When Al replacing Zn near the interface of an amorphous Al2O3 layer on amorphous InGaZn4O7 (0.1 Å into the amorphous InGaZn4O7 from interface 1) is calculated with TASK (remark: one site in one model; shallow levels aren't counted), the charge state stable throughout the band gap of amorphous InGaZn4O7 is 1 e.

When In replacing Hf near the interface of an amorphous HfO2 layer on amorphous InGaZn4O7 (5.8 Å into the amorphous HfO2 from interface 1, at a site bonded to 7 O) is calculated with HSE (remark: one site in one model; shallow levels aren't counted), the charge state stable throughout the band gap of amorphous InGaZn4O7 is -1 e.